Simulation summary

* clean α-quartz SiO2(0001), its surface capped by siloxane (Si-O-Si) bridges, band of the antisymmetric deformation of CH3 bonded to N (4 modes per cell) at the reacting site after the step SiMe3(NMe2) → SiMe3* + NMe2*, 1.4 nm² cell: PBEsol (remark: such values missed their lab check in r2SCAN+rVV10; the product may have lower forms) intensity-weighted harmonic frequency ΣI_iω_i/ΣI_i 1425 cm^-1